Simulation summary

Calculations on an O atom (bonded to 1 In, 1 Ga and 1 Zn; 3.53 Å from the defect) at an O vacancy holding two H (charge 0; as two H on metals; the missing O was bonded to 2 Ga and 1 Zn; nearest metals Ga at 1.9 Å, Zn at 2.1 Å, Ga at 2.5 Å, Ga at 3.1 Å and Zn at 3.4 Å) in InGaZnO$_4$ in the amorphous phase with r2SCAN meta-GGA (remark: not checked against measurements; a learned potential made the glass; with the core hole its sign may differ) yield an initial-state contribution to the O 1s binding energy shift from the average over O atoms in the defect-free film of -0.02 eV and a ΔE$_B$(O 1s, initial state) with respect to the same site in the defect-free cell of 0.16 eV.